First-principles data

## Sn5S2SeTe2 in C2/m, no. 12
GGA-PBEsol results
formation energy per atom: -0.37 eV atom⁻¹

## Mo3RhPt2 in P4/mmm, no. 123
PET-OMat-S (machine-learned potential) results
formation energy per atom: -0.25 eV atom⁻¹